Calculated properties

Nb3Te (#223), As(Nb) defect, 8.33% As substitution by DFT-HSE06 => density of states within about 0.4 eV of the Fermi energy 0.427 states/eV per atom
BaPt2P2 (#139) by DFT-r2SCAN => density of states within about 0.4 eV of the Fermi energy 0.414 states/eV per atom
Sc10In3Sb3 (#189), Hf(Sc) defect (next to 3 In, 3 Sb and 2 Sc), site fraction 1/20 by DFT (LDA) => density of states within about 0.4 eV of the Fermi energy 0.877 states/eV per atom
TiHf2NbO8 (P1), neutral Hf interstitial, 36-atom cell by DFT (LDA) => density of states within about 0.4 eV of the Fermi energy 0.362 states/eV per atom, net spin magnetisation per cell 0.042 μB, maximum local spin moment 0.019 μB
ZrNi6Si4 (#187), Ge(Si) defect (6-fold site), 12.5% Ge substitution by DFT-r2SCAN (remark: doubtful: the average over energy may be far from the value at the Fermi level itself, and can even change the other way) => density of states within about 0.4 eV of the Fermi energy 0.482 states/eV per atom
Pt2CuAl3 (P-4m2), Ge substituting for Al (next to 4 Pt), 1 in 12 by DFT-HSE06 => density of states within about 0.4 eV of the Fermi energy 0.324 states/eV per atom
Ti6RuAlC4 (P-6m2), Si substituting for Al, 1 in 4 by optB88-vdW => density of states within about 0.4 eV of the Fermi energy 0.387 states/eV per atom
Y3Ni7Ge4 (#12), neutral V(Y) defect (site 2 of 2), simulation box of 28 atoms by HISS => density of states within about 0.4 eV of the Fermi energy 0.422 states/eV per atom
Ra₂YMoO₆ (Fm-3m), neutral Y-on-Ra antisite, 30 atoms/cell by DFT-HSE06 => density of states within about 0.4 eV of the Fermi energy 0.367 states/eV per atom
Ti5Ge2Si (Fmmm), neutral Ti vacancy (14-fold site), 32-atom cell by DFT-r2SCAN => density of states within about 0.4 eV of the Fermi energy 0.966 states/eV per atom
Zr2V3Pt (#194), neutral vanadium on the Zr site, simulation box of 36 atoms by r2SCAN+SOC => density of states within about 0.4 eV of the Fermi energy 0.930 states/eV per atom
Chevrel-phase SrMo6Se8 by optPBE-vdW => density of states within about 0.4 eV of the Fermi energy 0.401 states/eV per atom
BaSrGe2 (#26) by rev-vdW-DF2 => density of states within about 0.4 eV of the Fermi energy 0.468 states/eV per atom
Co3RuCu2Al6 (#107) by DFT-r2SCAN (remark: doubtful: the average over energy may be far from the value at the Fermi level itself, and can even change the other way) => density of states within about 0.4 eV of the Fermi energy 0.344 states/eV per atom
Fe3AlSi2 (#191) by optPBE-vdW => density of states within about 0.4 eV of the Fermi energy 0.654 states/eV per atom, spin polarization ratio near the Fermi energy -54.51 %, maximum local spin moment 1.379 μB
SnGe5 (#20), B(Ge) defect (site 2 of 4), site fraction 1/20 by r2SCAN+SOC => density of states within about 0.4 eV of the Fermi energy 0.154 states/eV per atom
cubic perovskite SrFeO3 (Pm-3m) by DFT-PBEsol => density of states within about 0.4 eV of the Fermi energy 0.245 states/eV per atom, spin polarization ratio near the Fermi energy -32.65 %, maximum local spin moment 2.656 μB; vs experiment: ordered moment = 2.7 μB (perovskite, for Fe, 77 K, helical spin structure)
Fe3Pd5 (#65), neutral V(Fe) defect (next to 2 Fe and 10 Pd), simulation box of 32 atoms by DFT-PBEsol => density of states within about 0.4 eV of the Fermi energy 0.866 states/eV per atom, spin polarization ratio near the Fermi energy -51.91 %, net spin magnetisation per cell 40.28 μB, maximum local spin moment 3.140 μB
LuPt2Si2 (#129), neutral Lu(i) defect, simulation box of 30 atoms by r2SCAN+SOC => density of states within about 0.4 eV of the Fermi energy 0.323 states/eV per atom
Pt7AlGe2 (#139) by DFT (LDA) => density of states within about 0.4 eV of the Fermi energy 0.426 states/eV per atom
CaTiSb2 (#166) by BEEF-vdW => density of states within about 0.4 eV of the Fermi energy 0.499 states/eV per atom
Sr2Pd3GaGe4 (#21), K(Sr) defect, site fraction 1/6 by DFT-PBEsol => density of states within about 0.4 eV of the Fermi energy 0.435 states/eV per atom
Zr4VCN4 (P1), neutral Zr vacancy (site 1 of 4), 30-atom cell by DFT-HSE06 => density of states within about 0.4 eV of the Fermi energy 0.244 states/eV per atom
L12 Ni3Ge (Pm-3m), Cu substituting for Ge, 1 in 8 by DFT-r2SCAN => density of states within about 0.4 eV of the Fermi energy 0.686 states/eV per atom, spin polarization ratio near the Fermi energy -33.19 %, net spin magnetisation per cell 4.281 μB, maximum local spin moment 0.233 μB